DFT results

MnAg3In2 (#6) by DFT (PBEsol) → volume 18 Å³/atom